Calculated properties

Calculations on an O atom (bonded to 1 In and 1 Ga; to 2 In and 1 Ga without the defect; 1.73 Å from the defect) at interstitial H (charge -1; as a hydroxyl; nearest metals Zn at 2.5 Å, In at 2.7 Å, In at 2.7 Å, Ga at 2.9 Å and Ga at 3.6 Å) in amorphous InGaZnO4 of low density (4.75 g/cm³) with r2SCAN (remark: not checked against measurements; a learned potential made the glass; it may ionize in a larger cell; metals trap two of the electrons, and in HSE06 such forms are almost never as stable as charge +1; without the cell's charged background, about 0.2 eV higher per unit of positive charge; with the core hole its sign may differ) yield an initial-state O 1s core-level shift (CLS) from the mean O binding energy in the defect-free film of -0.63 eV and a change in the atom's initial-state O 1s binding energy on introducing the defect of -0.75 eV.